Calculated properties

Al2Sn2TeSe (space group P2/m) | r2SCAN+rVV10 | density: 4.540 g/cm³ | mean distance to the nearest neighbour: 2.589 Å | lattice constant a: 7.206 Å | lattice constant b: 4.200 Å | lattice constant c: 12.29 Å | β of the conventional cell: 101.7 °
LaHfNO2 (space group Imma), at 2.5 GPa | DFT-r2SCAN | density: 8.868 g/cm³ | mean distance to the nearest neighbour: 2.137 Å | shortest distance from Hf to another atom: 2.069 Å
Sc2ZrNiCu2Ga3 (space group Imm2) | DFT-r2SCAN | density: 6.691 g/cm³ | mean distance to the nearest neighbour: 2.584 Å | lattice constant a: 6.980 Å | lattice constant b: 11.88 Å | lattice constant c: 6.894 Å
V2Nb2C3 (space group C2/m) | DFT-r2SCAN | density: 6.872 g/cm³ | mean distance to the nearest neighbour: 2.065 Å | lattice constant a: 9.844 Å | lattice constant b: 3.025 Å | lattice constant c: 5.310 Å | β of the conventional cell: 98.22 °